Computed values

crystal & space group & case & method & result \\
\hline
InGa$_{5}$Te$_{3}$Se$_{3}$ & Cm, no. 8 & at 0.5 GPa & rev-vdW-DF2 & calculated band gap E$_{g}$ 0.7 eV \\
YZn$_{2}$O$_{6}$ & P$\bar{3}$1m, no. 162 & on the lattice of YMn2O6 & TPSS & calculated band gap E$_{g}$ 0.0 eV \\
ZrSn$_{2}$S$_{4}$Se$_{2}$ & Cm, no. 8 & +0.8% uniaxial strain along [010] & TASK & harmonic average of the effective mass of holes over crystal directions 0.508 mₑ \\
CoNi5Al & I4mm & - & LDA & net magnetic moment μ 0.5 μB per atom \\
W$_{3}$Mo$_{2}$N$_{5}$ & Cm, no. 8 & -1% biaxial strain in the (001) plane & r²SCAN & unit cell dimension a 12.38 Å; lattice parameter b 2.836 Å; lattice parameter c 5.797 Å; density ρ 13.37 g/cm^3; average nearest-neighbour interatomic distance 2.157 Å; shortest N–neighbor distance in the first coordination shell 2.131 Å \\
Mg$_{2}$NiAl & P6$_{3}$/mmc, no. 194 & - & AM05 & D(E) averaged from about 0.2 eV below to about 0.2 eV above E$_{F}$ 0.342 states/eV per atom \\
C$_{18}$H$_{8}$N$_{4}$O$_{2}$ & C2/m, no. 12 & at 4 GPa & HSE06+D3 & calculated band gap E$_{g}$ 2.5 eV \\
Pt$_{2}$CoAl$_{3}$ & P4/mmm, no. 123 & - & MACE-MPA-0 (machine-learned potential) & average volume per atom 14 Å³ per atom \\
LiIn5S4Se4 & P-42m & -2% uniaxial strain along [110] & evGW0@r²SCAN & calculated band gap E$_{g}$ 2.3 eV \\
LuVNO & P4/mmm, no. 123 & - & r²SCAN & average volume per atom 12 Å³ per atom \\
MgLaScO$_{4}$ & Aem2, no. 39 & - & r²SCAN & density ρ 5.121 g/cm^3; average nearest-neighbour interatomic distance 2.023 Å; unit cell dimension a 5.495 Å; lattice parameter b 5.448 Å; lattice parameter c 11.79 Å; ⟨d⟩ from the Sc site to its 4 NNs 2.119 Å \\
Mg$_{3}$PN$_{3}$ & P6$_{3}$/mmc, no. 194 & on the lattice of Mg3BN3 & GGA-PBEsol & average nearest-neighbour interatomic distance 1.839 Å; ⟨d⟩ from the P site to its 2 NNs 1.622 Å \\
Ta$_{5}$Nb$_{3}$N$_{6}$ & C2/m, no. 12 & - & GGA-PBEsol & E$_{f}$ -1.1 eV per atom \\
Ti$_{3}$VO$_{8}$ & C222, no. 21 & -0.75% biaxial strain in the (100) plane & r²SCAN & net magnetic moment μ 0.1 μB per atom \\
NiPtCuAl$_{3}$ & Pmm2, no. 25 & - & WC & D(E) averaged from about 0.2 eV below to about 0.2 eV above E$_{F}$ 0.431 states/eV per atom \\
Nb4Ga2BC & P-31m & - & MS0 & calculated band gap E$_{g}$ 0.0 eV \\